formula, space group, case, theory, remark, result, experiment
hafnium monosulfide, "Fm-3m, #225", -, r2SCAN, -, shear modulus 48 GPa; Young's modulus 130 GPa, -
CaAs2P, "P-1, #2", -, HSE06, -, calculated band gap 0.32 eV, -
Cd2Si2As3P(1 0 1) surface, "C2, #5", -, r2SCAN, -, surface energy 0.68 J/m2, -
HfNb2C2, "R-3m, #166", -, "r2SCAN, with independent particles", -, film's extinction coefficient k at 248 nm 2.41; film's refractive index n at 248 nm 2.48, -
ErNiGa4, "Cmcm, #63", -, PBEsol, 4f moments left out, net magnetic moment 0.00 μB/atom, -
AgCu2NbSe4, "P-42m, #111", -, r2SCAN+rVV10, -, volume 24.1 Å³/atom, -
Pr2CuSi(2 0 -1) surface, "P2_1/m, #11", -, r2SCAN, -, work function 2.60 eV, -
HfZrCu2Ga2, "P-6m2, #187", -, isotropic Eliashberg theory in PBEsol, -, superconducting temperature by isotropic Eliashberg theory 0.0 K, -
SrGdBi, P4/nmm, -, "r2SCAN, with independent particles", -, film's extinction coefficient k at 193 nm 1.79; film's refractive index n at 193 nm 1.29, -
NiRhSn4, "P4/mmm, #123", -, r2SCAN, -, phonon-limited resistivity at 300 K along the best direction in r2SCAN 12.80 μΩ cm; ratio of the highest to the lowest resistivity by direction in r2SCAN 1.41; phonon-limited resistivity at 77 K by Ziman's formula in r2SCAN 2.53 μΩ cm; rise of the phonon-limited resistivity with temperature at 300 K in r2SCAN 0.353 % per K; Drude lifetime of the electrons at 300 K in r2SCAN 12.3 fs; plasma energy in r2SCAN 5.30 eV, -
NiAlTeO6, Pc, -, r2SCAN+U, -, largest atomic moment 1.05 μB; magnetisation 0.00 T; lead of parallel spins over the best other order -1 meV per magnetic atom, -
BaMg2Sn2, P4/nmm, -, r2SCAN, -, plasma energy in r2SCAN 3.07 eV; resistivity at 300 K of a square wire 8 nm wide in r2SCAN 71.7 μΩ cm; phonon-limited resistivity at 77 K by Ziman's formula in r2SCAN 12.13 μΩ cm; Drude lifetime of the electrons at 300 K in r2SCAN 9.6 fs; rise of the phonon-limited resistivity with temperature at 300 K in r2SCAN 0.341 % per K; ratio of the highest to the lowest resistivity by direction 16.20, -
LaRh3P(1 1 2) surface, "I4mm, #107", -, r2SCAN, -, surface energy 1.42 J/m2, -
CuHgSI, "Pna2_1, #33", -, r2SCAN+rVV10, -, formation energy -0.28 eV/atom, -
Cd2ZnO3, "Imm2, #44", -, HSE06, -, formation energy -1.16 eV/atom, -
CdAl5O8, "F-43m, #216", -, r2SCAN, -, formation energy -2.74 eV/atom, -
Na2HgSnSe4, "I-4, #82", -, r2SCAN, -, formation energy -0.76 eV/atom, -
C6O3N6(1 1 -1) surface, "P2_1, #4", -, r2SCAN+rVV10, -, surface energy 0.15 J/m2, -
SrAlSiN3, P21, -, r2SCAN, -, density 4.18 g/cm³; energy above competing phases 6 meV/atom; cohesive energy 5.54 eV/atom, "SrAlSiN3 (orthorhombic, Cmc21): density 4.145 g/cm³ (calculated from X-ray cell)"
tetradymite Bi2Te2S, -, temperature: 300, HSE06+D3, k-mesh untested, lattice thermal conductivity in its best direction at 300 K by the Boltzmann equation in HSE06 3.15 W/(m K); mean lattice thermal conductivity with one isotope of each element at 300 K by the Boltzmann equation in HSE06 2.61 W/(m K); lattice thermal conductivity along a at 300 K by the Boltzmann equation in HSE06 3.15 W/(m K); lattice thermal conductivity along b at 300 K by the Boltzmann equation in HSE06 3.15 W/(m K); lattice thermal conductivity along c at 300 K by the Boltzmann equation in HSE06 1.47 W/(m K), -
Ni2Mn3O8, "C2/m, #12", temperature: 300, HSE06, -, share of the heat-carrying phonons' scattering that is by four-phonon collisions at 300 K by the Boltzmann equation in HSE06 3.2 %; free path beyond which half of the heat is carried at 300 K by the Boltzmann equation in HSE06 106.7 nm, -
Mn2Co(1 0 0) surface, "Cmcm, #63", -, r2SCAN, -, surface energy 2.22 J/m2, -
InSbTe3, "R3m, #160", -, HSEsol, -, volume 34.2 Å³/atom, -
Li3BiS3, "P-31m, #162", -, HSE06, -, calculated least direct gap 2.75 eV; calculated band gap with spin-orbit coupling 1.83 eV, -
Sc2AlSi, "Amm2, #38", -, r2SCAN, -, shear modulus 59 GPa; Young's modulus 145 GPa, -
Sc4PdZn3, Im-3m, -, r2SCAN, -, volume 18.3 Å³/atom, -
Ag2CdSiS4, "I-42m, #121", -, "strained cells' levels (r2SCAN, without spin-orbit coupling)", -, holes' deformation potential 2.1 eV, -
K3BS3, "P2_1/c, #14", -, "r2SCAN, harmonic", -, "lowest optical phonon at Γ (negative if imaginary) by r2SCAN 29 cm⁻¹; highest phonon at Γ without the LO shift by r2SCAN 834 cm⁻¹; lowest phonon among the waves that double the cell (negative if imaginary) by r2SCAN 13 cm⁻¹; most imaginary phonon (negative, or 0 if there is none) by r2SCAN 0 cm⁻¹; top of the phonon spectrum by r2SCAN 842 cm⁻¹; mean phonon frequency by r2SCAN 225 cm⁻¹", -
Ag2CdSnTe4, I-42m, temperature: 300, HSE06+D3, -, lattice thermal conductivity along c at 300 K by the Boltzmann equation in HSE06 0.80 W/(m K), -
Sn2SiS6, "C2/c, #15", -, r2SCAN+rVV10, -, lattice thermal conductivity in its best direction at 300 K by the Boltzmann equation in r2SCAN 1.13 W/(m K), -
Ca3LaIn4(11-20) surface, "R-3m, #166", -, r2SCAN+rVV10, -, work function 3.16 eV, -
Ba3Mo2O9, "C2/c, #15", -, HSE06, -, static dielectric constant 43.9, -